With GGA-PBEsol, we obtain for KCdGeO3F (space group P-6m2) (on the lattice of KSrGeO3F) a mean electron effective mass of 0.26 electron masses.

With rVV10, we obtain for C10H8Cl2F2N2Pt (space group P-1) (at 0.5 gigapascals) a mean electron effective mass of 1.91 electron masses.

With EV93, we obtain for Cd6S5Te (space group R3) (+1% uniaxial strain along [1-100]) a mean electron effective mass of 0.17 electron masses.

Calculations on C16H8F6O6S2 (space group P-1) (at 1 gigapascals) with HSE06+D3 (remark: doubtful) yield a mean electron effective mass of 2.65 electron masses.

Calculations on C24H16S2 (space group P21/c) (at 1.5 gigapascals) with r²SCAN+D3(BJ)-ATM yield a mean electron effective mass of 1.98 electron masses.

Calculations on F9GaSc2 (space group P-3m1) (-3.6% strain along the [0001] axis, no transverse cell relaxation) with r²SCAN (remark: doubtful: two programs disagree under PBEsol) yield a mean electron effective mass of 4.03 electron masses.

With MN15-L, we obtain for Ta2O5 (space group C2/m) (-2.25% biaxial strain in the (010) plane) a mean electron effective mass of 0.67 electron masses.

With rev-vdW-DF2, we obtain for Bi2OS2 (space group P4/nmm) (at 2 GPa) a mean electron effective mass of 0.23 electron masses.

With r²SCAN, we obtain for AlAsO4 (space group C2) a mean electron effective mass of 0.69 electron masses.

With GGA-PBEsol, we obtain for BeZn3Se4 (space group P-43m) (-1.5% uniaxial strain along [001]) a mean electron effective mass of 0.13 electron masses.

Calculations on Pb5SnZnTe7 (space group R3m) with r²SCAN yield a mean electron effective mass of 0.19 electron masses.

Calculations on MgO16P4Sn2Zn (space group C2/m) (+3% biaxial (001) strain at constant perpendicular cell length) with GGA-PBEsol yield a mean electron effective mass of 0.47 electron masses.

Calculations on O6ScTaZr (space group P42nm) (+2.25% shear deformation between [001] and [110]) with GGA-PBEsol (remark: doubtful) yield a mean electron effective mass of 1.39 electron masses.

Calculations on Br4CaRb2 (space group I4/mmm) with GGA-PBEsol yield a mean electron effective mass of 0.37 electron masses.

Calculations on As2K4LiRb (space group R-3m) with r²SCAN yield a mean electron effective mass of 0.18 electron masses.

With HSE, we obtain for AsCaPRb2Sr (space group Pm) a mean electron effective mass of 0.25 electron masses.

With GGA-PBEsol, we obtain for BaGa2Te4 (space group Cccm) (with the lattice vectors of SrGa2Te4) (remark: doubtful: the gap is so narrow that the bands may be inverted) a mean electron effective mass of 0.19 electron masses.

Calculations on C4H6N2Te4 (space group P-1) (at 1 GPa) with rVV10 yield a mean electron effective mass of 1.28 electron masses.

With r²SCAN, we obtain for MgSc2Se4 (space group P-42m) a mean electron effective mass of 1.40 electron masses.

With HLE17, we obtain for MgSeSnTe (space group P63mc) a mean electron effective mass of 0.43 electron masses.

With r²SCAN+D3(BJ), we obtain for F (space group Fmmm) (at 4 gigapascals) a mean electron effective mass of 1.16 electron masses.

Calculations on Cs4O5W (space group I4) with MGGAC yield a mean electron effective mass of 0.61 electron masses.

Calculations on CdCl3H3S (space group Pm) with r²SCAN+D3(BJ) yield a mean electron effective mass of 0.27 electron masses.

Calculations on Zn3SnCd6S2Te8 (space group P1) with GGA-PBEsol yield a mean electron effective mass of 0.16 electron masses.